single Mo atom on suspended pristine single-layer 1H-MoS2, 4% biaxial tension applied, relaxed adsorbed position, 81 atoms per periodic cell of the sheet
functional: r2SCAN+rVV10
remark: the spin state depends on the k-mesh
E_HOMO − E_vac (atom side): -4.73 eV
lowest unoccupied level relative to vacuum on the atom side: -4.59 eV

one Sb atom on defect-free freestanding single-layer 1T-HfS2, relaxed adsorbed position, 48 atoms per periodic cell of the sheet
functional: r2SCAN+rVV10
E_HOMO − E_vac (atom side): -5.65 eV
lowest unoccupied level relative to vacuum on the atom side: -4.80 eV

one W adatom on free-standing monolayer 1H-MoS2 with a 21.8° pentagon-heptagon tilt boundary containing Mo-Mo bonds, relaxed adsorbed position, 120 atoms per periodic cell of the sheet
functional: HSE06+rVV10 on r2SCAN+rVV10 geometries
remark: the cell has a second, opposite boundary
E_HOMO − E_vac (atom side): -5.70 eV
lowest unoccupied level relative to vacuum on the atom side: -5.01 eV

one titanium atom on an unsupported 1H-MoSe2 monolayer with a pair of selenium vacancies stacked directly above one another in the two faces, relaxed adsorbed position, 79 atoms per periodic cell of the sheet
functional: r2SCAN+rVV10
E_HOMO − E_vac (atom side): -5.19 eV
lowest unoccupied level relative to vacuum on the atom side: -4.13 eV

free-standing monolayer 1H-WS2 with one S vacancy in the upper face, 80 atoms per periodic cell of the layer
functional: HSE06+rVV10 on r2SCAN+rVV10 geometries
highest filled level relative to the vacuum (upper face): -6.20 eV
lowest empty level relative to the vacuum (upper face): -4.24 eV

Mo single atom + V_Se(top) in free-standing 1T-PtSe2 monolayer, at its adsorption site for approach from above, sheet supercell of 47 atoms
functional: HSE06+rVV10 on r2SCAN+rVV10 geometries
E_HOMO − E_vac (atom side): -5.93 eV
lowest unoccupied level relative to vacuum on the atom side: -4.59 eV

one lead atom on free-standing monolayer 1H-WSe2 with one tungsten vacancy, at its adsorption site for approach from above, sheet supercell of 80 atoms
functional: HSE06+rVV10 on r2SCAN+rVV10 geometries
E_HOMO − E_vac (atom side): -4.97 eV
lowest unoccupied level relative to vacuum on the atom side: -4.21 eV

one Sn atom on unsupported monolayer h-BN with a hole formed by removing one N and its three neighbours, its 6 rim atoms replaced with O, relaxed adsorbed position, 68 atoms per periodic cell of the sheet
functional: r2SCAN+rVV10
E_HOMO − E_vac (atom side): -3.71 eV
lowest unoccupied level relative to vacuum on the atom side: -2.30 eV

one indium atom on free-standing monolayer 1H-WSe2 with one tungsten vacancy, at its adsorption site for approach from above, sheet supercell of 80 atoms
functional: r2SCAN+rVV10
E_HOMO − E_vac (atom side): -4.87 eV
lowest unoccupied level relative to vacuum on the atom side: -4.49 eV

one Mn atom on free-standing single-layer h-BN with a one-ring hole of six atoms, mono-H-terminated at its 6 rim atoms, relaxed adsorbed position, 72 atoms per periodic cell of the sheet
functional: r2SCAN+rVV10
E_HOMO − E_vac (atom side): -4.54 eV
lowest unoccupied level relative to vacuum on the atom side: -2.75 eV

one Sc atom on free-standing monolayer 1H-MoSe2 with one Mo vacancy, where it lands, in a periodic sheet of 80 atoms
functional: r2SCAN+rVV10
E_HOMO − E_vac (atom side): -5.56 eV
lowest unoccupied level relative to vacuum on the atom side: -5.08 eV

one Fe atom on free-standing monolayer h-BN with a single B vacancy whose 3 rim atoms are replaced by O, relaxed adsorbed position, 71 atoms per periodic cell of the sheet
functional: HSE06+rVV10 on r2SCAN+rVV10 geometries
E_HOMO − E_vac (atom side): -3.56 eV
lowest unoccupied level relative to vacuum on the atom side: -1.58 eV

isolated palladium atom on a free-standing hexagonal BN monolayer with a quadruple vacancy, formed by removing one B atom and the three atoms bonded to it, relaxed adsorbed position, 68 atoms per periodic cell of the sheet
functional: HSE06+rVV10 on r2SCAN+rVV10 geometries
E_HOMO − E_vac (atom side): -5.33 eV
lowest unoccupied level relative to vacuum on the atom side: -1.84 eV

one aluminum atom on free-standing monolayer 1H-MoS2 with a vacancy of one molybdenum and three of its sulfur neighbours (cut from the upper face), at its adsorption site for approach from above, sheet supercell of 77 atoms
functional: r2SCAN+rVV10
E_HOMO − E_vac (atom side): -5.72 eV
lowest unoccupied level relative to vacuum on the atom side: -5.29 eV